Q: What does PBEsol give for a freestanding sheet of MoO<sub>3</sub> (ε<sub>biax</sub> = +1.5% in plane)?
A: The ionization potential is 8.56 eV.

Q: What does revPBE give for a freestanding sheet of Sn<sub>3</sub>Se<sub>5</sub>S (remark: doubtful)?
A: The ionization potential is 6.12 eV.